Sn2SSe3 [Cm] by PBE+D3(BJ) => formation energy -0.40 eV per atom
alpha-thallium, substitutional tin dopant, 1 out of 36 by PBE+D3(BJ) => density of states within about 0.4 eV of the Fermi level 0.414 states/eV per atom
orthorhombic TiSi (titanium monosilicide) [Cmmm], (010) facet, 6.3 Å slab by GGA-PBE => work function 3.57 eV
trigonal YScAlN3 [P3m1] by GGA-PBEsol => formation energy -1.63 eV per atom
tetragonal Ba3SrF4I4 [I4mm] by GGA-PBEsol (remark: doubtful: it includes the strain energy of another functional's geometry) => formation energy -2.99 eV per atom
SnPb3F8 [Pm-3m] by GGA-PBEsol => volume 16.8 Å³ per atom
TaNbTc2, (110) film, ~9 Å thick by GGA-PBE => work function 4.55 eV
orthorhombic BaSrTi2O6 (BST50) [Imm2], neutral missing titanium atom, 30 atoms per supercell by r²SCAN => net spin moment of the cell 4 μB, largest spin moment on one atom 0.441 μB
monoclinic Al3AsP2O12 [C2] by GGA-PBE (remark: doubtful: it includes the strain energy of another functional's geometry) => energy of mixing from AlAsO4 and AlPO4 in the P3121 structure 0.829 meV/atom
monoclinic ZrSn3S8 [C2/m], sheet, 1 layer thick by SevenNet-l3i5+D3(BJ) (machine-learned potential) => formation energy -0.72 eV per atom
trigonal ScGeBi3Te7 [P3m1], neutral missing bismuth atom (site 2 of 3), 36 atoms per supercell by r2SCAN+rVV10 => mean outward shift of the defect site's first shell of neighbours -0.001 Å, largest shift of a host atom 0.196 Å
(10-10)-oriented rhombohedral ScInN2 surface [R-3m], 5.6 Å slab by r²SCAN => computed band gap 0.00 eV
AuCu3-type LaBi3 by GGA-PBE => density of states within about 0.2 eV of the Fermi level 0.585 states/eV per atom, mean Fermi velocity 7.847 10⁵ m/s
(100)-oriented orthorhombic PbSn3O8 surface [Cmmm], 6.8 Å slab by GGA-PBEsol => ionization energy 7.73 eV
rhombohedral Bi2Te3 (bismuth telluride) [R-3m], sheet, 2L by r2SCAN+rVV10 => electron effective mass 0.10 electron masses
(010)-oriented orthorhombic ZnAsS surface [Pnma], 7.4 Å slab by GGA-PBEsol => electron affinity 4.34 eV
(110)-oriented orthorhombic CoNi3B2 surface [Fmm2], 3.6 Å slab by GGA-PBEsol (remark: doubtful: it includes the strain energy of another functional's geometry) => surface energy 3.00 J/m²
Zr2Si2SeS [P4mm] by PET-OMAD-S (machine-learned potential) => volume 17.3 Å³ per atom
monoclinic Bi2TiWO8 [C2] by GGA-PBE => computed widest gap near the Fermi level 2.140 eV, computed gap between filled and empty levels 2.140 eV
Sc4InN5 [I4/m], Ti substituting for Sc, 1 in 12 by GGA-PBE => substitution energy 0.86 eV
(101)-oriented tetragonal CsMn2P2 surface [I4/mmm], 7.3 Å slab by GGA-PBEsol => magnetic moment 0.97 μB per atom
orthorhombic HfTaSi4 [Pmma] by LDA => lattice constant a 3.598 Å, lattice constant b 3.570 Å, lattice constant c 14.03 Å, density 8.696 g/cm³, mean distance to the nearest neighbour 2.521 Å, shortest distance between two atoms 2.379 Å
(110)-oriented zinc-blende gallium nitride surface, 9.5 Å slab by HSE06@PBE => ionization energy 6.67 eV; vs lab value: GaN (P63mc): ionisation energy 7.5 eV (p-type; sum of electron affinity and band gap)
hexagonal Mg7Zn [P-6m2] by GGA-PBE => elastic Debye temperature 331.5 K